Compound & Symmetry & Theory & Density of states within about 0.4 eV of the Fermi level [states/eV per atom] & Shear modulus (Hill average) [GPa] & Young's modulus (Hill average) [GPa] & Highest zone-centre vibration of the computed cell [cm⁻¹] & Energy of mixing from RuGa and NiGa in the Pm-3m structure [meV/atom] & Poisson's ratio (Hill average) \\
\hline
NiRu2Ga3 & P-3m1, trigonal & GGA-PBEsol & 0.281 & 89.30 & 234.8 & 254.2 & -37.60 & 0.315 \\